First-principles data

the gas-phase reaction SnMe(NMe2)3 + H2O → Sn(NMe2)3(OH) + CH4 by ωB97M-V//PBE0-D3(BJ) (remark: not checked against measurements; the barrier from the reactants' complex may be much higher) => apparent enthalpy barrier of the single step at 298 K, relative to infinitely separated reactants 129.8 kJ/mol, ΔG‡ (298 K, 1 bar), one step, relative to separated reactants 178 kJ/mol, ΔG‡ (500 K, 1 bar), one step, relative to separated reactants 210 kJ/mol, ΔG‡ (700 K, 1 bar), one step, relative to separated reactants 241 kJ/mol
formation of W(SiH3O)2Cl2 from WO2Cl2 and Si2H6 via gas-phase addition by PBE0-D3(BJ)//ωB97X-D3(BJ) (remark: not checked against measurements; spin-contaminated; strong spin-orbit coupling is left out) => enthalpy of activation at 298 K (singlet pathway, from separated reactants) 184.1 kJ/mol
the gas-phase oxygen transfer Ni(CO)3 + N2O → NiO(CO)3 + N2 by ωB97M-V//ωB97X-D3(BJ) (remark: this method missed its lab check on activation energies; a far lower saddle may exist) => H(TS) − H(separated reactants) at 298 K on the triplet (S = 1) surface 200.6 kJ/mol
the gas-phase reaction SiCl(CH3)3 + cyclo[OSiH2OSiH2OSiH2OSiH2] → Si(CH3)3(OSiH2OSiH2OSiH2OSiH2Cl), second reactant: a molecular model of a siloxane ring of four Si; surface modeled: silica by PW6B95-D3(BJ)//ωB97X-D3(BJ) (remark: not checked against measurements) => enthalpy of activation at 298 K (singlet pathway, from separated reactants) 123.3 kJ/mol
gas-phase reaction GeH3(iBu) → GeH2 + isobutane by r²SCAN-D4//PBE0-D3(BJ) (remark: the same calculation in ωB97M-V missed its lab check) => ΔH‡_298K for a single step 224.1 kJ/mol
SiCl4 + CH3 → SiCl3 + CH3Cl (abstraction, gas phase) by CCSD(T)//ωB97X-D3(BJ) (remark: the same calculation in ωB97M-V missed its lab check on activation energies) => enthalpy of the doublet transition state relative to the separated reactants at 298 K 136.9 kJ/mol
gas-phase reaction MoOCl4 + Si(OH)2(OSiH3)2 → Mo(OSi(OH)(OSiH3)2)(OH)Cl4, second reactant: a molecular model of a geminal silanol; surface modeled: silica by PW6B95-D3(BJ)//ωB97X-D3(BJ) (ωB97X-V for some structures) (remark: not checked against measurements) => enthalpy of activation at 298 K (singlet pathway, from separated reactants) 83.2 kJ/mol
gas-phase reaction Rh(acac)3 + HF → RhF(acac)2 + Hacac, acac: acetylacetonato by PBE0-D3(BJ) (remark: not checked against measurements; the saddle lies below the separated products; the barrier from the reactants' complex may be much higher) => apparent enthalpy barrier of the single step at 298 K, relative to infinitely separated reactants 96.7 kJ/mol, entropy of activation at 298 K and 1 bar (elementary step, from separated reactants) -127 J/(mol K)
gas-phase protolysis Ru(EtCp)2 + N2H4 → Ru(NH2NH)(EtCp) + EtCpH, EtCpH: 1-ethylcyclopentadiene by PW6B95-D3(BJ)//ωB97X-D3(BJ) (remark: the same calculation in ωB97M-V missed its lab check on activation energies; the saddle lies below the separated products; part of the path wasn't followed, so the barrier may be higher) => enthalpy of activation at 298 K (singlet pathway, from separated reactants) 201.3 kJ/mol
Cu(acac)2 + Zn(C2H5)2 → Cu(C2H5)(acac) + Zn(C2H5)(acac) ligand-transfer reaction in the gas phase, acac: acetylacetonate by ωB97M-V//ωB97X-D3(BJ) (remark: not checked against measurements; the saddle lies below the separated products) => enthalpy of the doublet transition state relative to the separated reactants at 298 K -25.5 kJ/mol
gas-phase protolysis Si(CH3)3(N(CH3)2) + N2H4 → Si(CH3)2(N(CH3)2)(NHNH2) + CH4 by ωB97M-V//ωB97X-D3(BJ) (remark: this method missed its lab check on activation energies) => enthalpy of activation at 298 K (singlet pathway, from separated reactants) 187.5 kJ/mol
gas-phase reaction AlH(CH3)2 → AlH(CH2) + CH4 by r²SCAN+rVV10//PBE0-D3(BJ) (remark: the same calculation in ωB97M-V missed its lab check on main-group barriers) => activation enthalpy ΔH‡ at 298 K, one step 300.4 kJ/mol
gas-phase reaction SiH2Me2 + H2O → SiHMe2(OH) + H2 by ωB97M(2)//PBE0-D3(BJ) (remark: not checked against measurements; the barrier from the reactants' complex may be much higher) => apparent enthalpy barrier of the single step at 298 K, relative to infinitely separated reactants 153.7 kJ/mol
gas-phase addition Nb((CH3)3CN)(N(CH3)2)3 + HCl → Nb((CH3)3CNH)(N(CH3)2)3Cl by r²SCAN-D4//ωB97X-D3(BJ) (remark: not checked against measurements) => enthalpy of activation at 298 K (singlet pathway, from separated reactants) -56.5 kJ/mol
the gas-phase reaction B(OEt)3 + H2O → B(OH)(OEt)2 + EtOH by ωB97M(2)//PBE0-D3(BJ) (remark: not checked against measurements; the barrier from the reactants' complex may be much higher) => apparent enthalpy barrier of the single step at 298 K, relative to infinitely separated reactants 94.7 kJ/mol
the gas-phase reaction InCl2(O2CH) → InHCl2 + CO2 by r²SCAN-D4//PBE0-D3(BJ) (remark: not checked against measurements) => ΔH‡_298K for a single step 140.3 kJ/mol
gas-phase reaction Ge(hmds)2 + NH3 → Ge(NH2)(hmds) + SiMe3(NHSiMe3), hmds: bis(trimethylsilyl)amido by PBE0-D3(BJ) (remark: not checked against measurements; the barrier from the reactants' complex may be much higher) => apparent enthalpy barrier of the single step at 298 K, relative to infinitely separated reactants 20.6 kJ/mol, entropy of activation at 298 K and 1 bar (elementary step, from separated reactants) -162 J/(mol K)
gas-phase reaction SiCl(CH3)3 + Si(OSiH3)3 → Si(CH3)3 + SiCl(OSiH3)3, second reactant: a molecular model of an E′ centre, which is a threefold Si with an unpaired electron; surface modeled: silica by PBE0-D3(BJ)//ωB97X-D3(BJ) (remark: not checked against measurements) => enthalpy of the doublet transition state relative to the separated reactants at 298 K 45.8 kJ/mol
gas-phase reaction SiF4 + H2O → SiF3(OH) + HF by PBE0-D3(BJ) (remark: not checked against measurements; the barrier from the reactants' complex may be much higher) => apparent enthalpy barrier of the single step at 298 K, relative to infinitely separated reactants 88.5 kJ/mol, entropy of activation at 298 K and 1 bar (elementary step, from separated reactants) -134 J/(mol K)
gas-phase reaction ZnH(OiPr) → ZnH2 + Me2CO by PBE0-D3(BJ) (remark: not checked against measurements) => ΔH‡_298K for a single step 126.1 kJ/mol, one-step activation entropy at 298 K and 1 bar -5 J/(mol K)
the gas-phase reaction Al(iPr-amd)(CH3)2 → Al(CH3)3 + CH3CH(CH3)NCNCH(CH3)CH3, iPr-amd: N,N'-diisopropylacetamidinate by ωB97M-V//PBE0-D3(BJ) (remark: this method missed its lab check on main-group barriers; the saddle lies below the separated products; a bond opens before this saddle, over an unknown barrier) => activation enthalpy ΔH‡ at 298 K, one step 252.6 kJ/mol
the gas-phase reaction AlH2(NEtMe) → AlH3 + MeN=CHMe by ωB97M(2)//PBE0-D3(BJ) (remark: not checked against measurements; the saddle lies below the separated products) => ΔH‡_298K for a single step 145.7 kJ/mol
the gas-phase reaction Al(CH2CHCH2)(N(CH3)2)2 → Al(N(CH3)2) + CH3N(CH3)CH2CHCH2 by RPBE//PBE0-D3(BJ) (remark: the same calculation in ωB97M-V missed its lab check on main-group barriers; the saddle lies below the separated products) => activation enthalpy ΔH‡ at 298 K, one step 168.3 kJ/mol
gas-phase reaction Ir(C5Me5)(C2H4)2 + NH3 → Ir(NH2)(C2H4)2 + C5Me5H by r²SCAN-D4//ωB97M-V (remark: not checked against measurements; the saddle lies below the separated products; the barrier from the reactants' complex may be much higher) => apparent enthalpy barrier of the single step at 298 K, relative to infinitely separated reactants 165.3 kJ/mol
the gas-phase silylation Cu(Me-amd) + SiH4 → Cu(SiH3) + HMe-amd, HMe-amd: N,N'-dimethylacetamidine, Me-amd: N,N'-dimethylacetamidinate by r²SCAN-D4//ωB97X-D3(BJ) (remark: not checked against measurements; the saddle lies below the separated products) => enthalpy of activation at 298 K (singlet pathway, from separated reactants) -54.0 kJ/mol
exchange reaction Al(CH3)2Cl(g) + Si2H6(g) → AlH(CH3)Cl(g) + CH3SiH2SiH3(g) by r²SCAN-D4//ωB97X-D3(BJ) (remark: not checked against measurements) => enthalpy of activation at 298 K (singlet pathway, from separated reactants) 82.4 kJ/mol
homogeneous gas-phase protolytic reaction between MoOF4 and HI producing MoOF3I and HF by CCSD(T)//ωB97X-D3(BJ) (remark: the same calculation in ωB97M-V missed its lab check on activation energies; part of the path wasn't followed, so the barrier may be higher; its basis overbinds saddles with such heavy atoms, so the barrier is probably too low) => enthalpy of activation at 298 K (singlet pathway, from separated reactants) 50.5 kJ/mol
gas-phase reaction Al(OiPr)3 + H2S → Al(OiPr)2(SH) + iPrOH by PBE0-D3(BJ) (remark: not checked against measurements; the saddle lies below the separated products; the reactants first form a complex; the barrier from the reactants' complex may be much higher) => apparent enthalpy barrier of the single step at 298 K, relative to infinitely separated reactants -38.0 kJ/mol, entropy of activation at 298 K and 1 bar (elementary step, from separated reactants) -154 J/(mol K)
the gas-phase silylation Cu(iPr-amd) + Si2H6 → Cu(SiH3) + SiH3N(C(CH3)(NCH(CH3)2))(CH(CH3)2), iPr-amd: N,N'-diisopropylacetamidinate by PBE0-D3(BJ)//ωB97X-D3(BJ) (remark: not checked against measurements; the saddle lies below the separated products) => enthalpy of activation at 298 K (singlet pathway, from separated reactants) -51.9 kJ/mol
gas-phase abstraction Ru(C6H6)(chd) + OH → Ru(cyclo[CH2CHCHCHCHCH])(C6H6) + H2O, chd: 1,3-cyclohexadiene by PBE0-D3(BJ)//ωB97X-D3(BJ) (remark: the same calculation in ωB97M-V missed its lab check on activation energies; part of the path wasn't followed, so the barrier may be higher) => enthalpy of the doublet transition state relative to the separated reactants at 298 K -69.5 kJ/mol
the gas-phase silylation MoO2F2 + SiH4 → MoO2(SiH3)F + HF by ωB97M-V//ωB97X-D3(BJ) (remark: not checked against measurements) => enthalpy of activation at 298 K (singlet pathway, from separated reactants) 168.7 kJ/mol
the gas-phase ligand exchange PtF6 + AlCl3 → PtClF5 + AlCl2F by ωB97M-V//ωB97X-D3(BJ) (remark: not checked against measurements; the saddle lies below the separated products; strong spin-orbit coupling is left out) => H(TS) − H(separated reactants) at 298 K on the triplet (S = 1) surface -144.8 kJ/mol